Calculated properties

6H-ZnS(101̄0) surface, t_film = 10.8 Å; HSE06@PBE; valence band maximum below the vacuum level: 5.83 eV [measured: ZnS (phase not stated): ionisation energy = 7.5 eV (photothreshold)]
wurtzite AlP (P63mc), (10-10) surface, 13.4 Å film; PET-MAD-S 1.6 (machine-learned potential); specific surface energy: 0.89 J/m^2
cubic InN, neutral indium vacancy (V_In), periodic cell with 32 atoms; DFT-PBE; total spin magnetic moment of the cell: 3.074 μB; maximum local spin moment: 0.519 μB
In2GaTe3 (Immm); DFT (LDA); average DOS within approximately ±0.2 eV of the Fermi level: 0.412 states/eV per atom; shear modulus (VRH average): 21.48 GPa; Hill-averaged Young's modulus: 56.77 GPa; νH: 0.322; polycrystalline longitudinal elastic wave velocity vl: 3.435 km/s; polycrystalline shear wave velocity: 1.761 km/s
hexagonal BaTaS₃ (No. 194), niobium atom occupying a tantalum lattice site (Nb_Ta), 25% Nb doping; r2SCAN+rVV10 (remark: doubtful); average DOS within approximately ±0.4 eV of the Fermi level: 0.239 states/eV per atom
rhombohedral ordered Mg₀.₈Zn₀.₂O (No. 166), aluminum atom occupying a zinc lattice site (Al_Zn), site fraction 1/4; MACE-MPA-0 (machine-learned potential); substitution energy E_sub: -1.26 eV
RuNiGe2 (Pmn21), (010) surface, 16.8 Å film; DFT-r2SCAN; specific surface energy: 2.44 J/m^2
rhombohedral NbVCO(112̄0) surface (No. 160), t_film = 7.6 Å; MACE-MPA-0 (machine-learned potential); specific surface energy: 1.57 J/m^2
pyrophanite (MnTiO₃), neutral manganese-on-titanium antisite defect (Mn_Ti), vs. pure elements, 40 atoms/cell; DFT-PBE; E_form: 4.09 eV
monoclinic LaYTa₂O₈ (No. 3); DFT-PBEsol; volume per atom: 12.8 Å3/atom
orthorhombic ordered W₀.₇₅Mo₀.₂₅S₂ (No. 25), neutral sulfur-on-tungsten antisite defect (S_W) (site 1 of 3), vs. pure elements, 24 atoms/cell; DFT (LDA) (remark: doubtful: it includes the strain energy of another functional's geometry); E_form: 5.54 eV
GeSi11 (Pmm2); DFT-r2SCAN; cell parameter a: 3.859 Å; b: 11.58 Å; c-axis lattice parameter: 5.451 Å